Calculated properties

baddeleyite-type HfO2, substitutional Cd impurity at the Hf site, charge -1, spin 1/2, about C1 symmetry, nucleus: Hf with 7 O at 1.98 to 2.31 Å, 4.69 Å from the atom with the most spin / DFT-HSE06 (remark: this charge is never the stable one; the isotropic part lacks core polarization) / isotropic ¹⁷⁷Hf hyperfine coupling a 8.30 MHz / axial ¹⁷⁷Hf hyperfine coupling b (A∥ = a + 2b) 1.18 MHz